- sphalerite (ZnS), defect pair of a zinc vacancy defect and a substitutional sodium impurity at the zinc site, charge -1, atom: S with 1 S at 2.11 Å, 2 Zn at 2.40 Å and 1 Na at 2.61 Å, 2.0 Å from the defect: PBEsol ΔSCF on r2SCAN geometries (remark: such values missed their lab check, which had only other elements) core-level S 2p binding-energy shift (relative to the perfect crystal) 0.36 eV